{"formula": "amorphous Ga-Zn oxide (Ga:Zn = 1:5)", "case": "O atom (bonded to 3 Zn; 3.86 Å from the defect) at an O vacancy (charge +2; the missing O was bonded to 4 Zn; nearest metals Zn at 1.9 Å, Zn at 2.4 Å, Zn at 2.7 Å, Zn at 2.8 Å and Ga at 3.1 Å)", "xc": "HSE06 on r2SCAN geometries", "remark": "such values missed their lab check; a learned potential made the glass; includes a lasting rearrangement of the glass", "quadrupole coupling C_Q of ¹⁷O [MHz]": 5.01}
{"formula": "amorphous In-Ga-Zn-O (In:Ga:Zn = 2:1:1)", "case": "O atom (bonded to 3 Ga; 2.74 Å from the defect) at an O vacancy holding two H (charge 0; as two H on metals; the missing O was bonded to 2 Ga and 1 Zn; nearest metals Ga at 1.9 Å, Zn at 1.9 Å, Ga at 2.2 Å, Ga at 2.8 Å and In at 3.6 Å)", "xc": "HSE06 on r2SCAN geometries", "remark": "such values missed their lab check; a learned potential made the glass; includes a lasting rearrangement of the glass", "quadrupole coupling C_Q of ¹⁷O [MHz]": 5.36}
{"formula": "indium gallium oxide (amorphous, 1 In per 5 Ga)", "case": "O atom (bonded to 3 Ga; 2.31 Å from the defect) at interstitial H (charge -1; as a hydroxyl; nearest metals Ga at 2.4 Å, Ga at 2.7 Å, In at 2.7 Å, Ga at 2.9 Å and Ga at 3.6 Å)", "xc": "r2SCAN meta-GGA", "remark": "such values missed their lab check; a learned potential made the glass; metals trap two of the electrons, and in HSE06 such forms are almost never as stable as charge +1; includes a lasting rearrangement of the glass", "quadrupole coupling C_Q of ¹⁷O [MHz]": -4.63, "field-gradient asymmetry η": 0.76}
{"formula": "amorphous In-Ga-Zn-O (In:Ga:Zn = 1:3:6)", "case": "O atom (bonded to 2 In and 2 Zn; 3.13 Å from the defect) at an O vacancy (charge +2; the missing O was bonded to 4 Zn; nearest metals Zn at 2.2 Å, Zn at 2.3 Å, Zn at 2.5 Å, Zn at 2.6 Å and Zn at 2.7 Å)", "xc": "LAK on r2SCAN geometries", "remark": "such values missed their lab check; a learned potential made the glass", "quadrupole coupling C_Q of ¹⁷O [MHz]": -2.21}
{"formula": "amorphous In-Ga-Zn-O (In:Ga:Zn = 2:2:1)", "case": "O atom (bonded to 3 In; 2.89 Å from the defect) at interstitial H (charge -1; as H on metal; nearest metals In at 1.8 Å, Ga at 1.9 Å, Zn at 3.3 Å, In at 3.4 Å and In at 3.4 Å)", "xc": "HSE06 on r2SCAN geometries", "remark": "such values missed their lab check; a learned potential made the glass; usually not the lowest form at this charge; includes a lasting rearrangement of the glass", "quadrupole coupling C_Q of ¹⁷O [MHz]": 4.11}
{"formula": "indium gallium oxide (amorphous, 3 In per 1 Ga)", "case": "O atom (bonded to 3 In; 3.61 Å from the defect) at interstitial H (charge -1; as H on metal; nearest metals In at 1.8 Å, In at 2.0 Å, Ga at 2.8 Å, In at 3.0 Å and Ga at 3.1 Å)", "xc": "HSE06 on r2SCAN geometries", "remark": "such values missed their lab check; a learned potential made the glass; usually not the lowest form at this charge", "quadrupole coupling C_Q of ¹⁷O [MHz]": 5.54}
{"formula": "indium zinc oxide (amorphous, 1 In per 2 Zn)", "case": "O atom (bonded to 3 Zn at 1.85 to 1.94 Å), defect-free, melt-quenched sample 2", "xc": "r2SCAN meta-GGA", "remark": "such values missed their lab check; a learned potential made the glass", "quadrupole coupling C_Q of ¹⁷O [MHz]": 4.59, "field-gradient asymmetry η": 0.46}
{"formula": "amorphous form of Ga2O3", "case": "O atom (bonded to 4 Ga at 1.83 to 2.13 Å), defect-free, melt-quenched sample 2", "xc": "r2SCAN with semicore states", "remark": "such values missed their lab check; a learned potential made the glass", "quadrupole coupling C_Q of ¹⁷O [MHz]": -3.25}